According to r²SCAN+rVV10, a single Al adatom on a pseudomorphic Al overlayer one atomic layer thick on Cu(111) (remark: not checked against measurements; the adatom is metastable, as it's lower once it enters or rearranges the surface; it may sink or react before it hops; the adatom is partly embedded, or the surface buckles under it; the added element's arrangement is assumed) has an activation energy for adatom exchange with a surface atom of 0.056 eV.